Within hybrid DFT (HSE06), an O vacancy decorated with 2 F atoms in the interfacial region of Si4O5N2 on Si(001) (4.7 Å into the amorphous Si4O5N2 from interface 1) (remark: one site in one model; its depth differs with its charge; not checked against measurements) is found to have a binding energy (positive if bound) relative to 2 separate atoms of interstitial F 4.7 Å into the amorphous Si4O5N2 (Fermi level at mid-gap of Si) of 5.52 eV and a binding energy (positive if bound) relative to 2 separate atoms of interstitial F 4.7 Å into the amorphous Si4O5N2 (Fermi level at the CBM of Si) of 4.40 eV.